Calculated properties

the reactant complex of the gas-phase abstraction Rh(MeCp)(chd) + Cl → Rh(cyclo[C(CH2)CHCHCHCH])(chd) + HCl, doublet; chd: 1,3-cyclohexadiene / PBE0-D3(BJ)//ωB97X-D3(BJ) (remark: not checked against measurements) / 298 K enthalpy referenced to the isolated reactants: -191.1 kJ mol⁻¹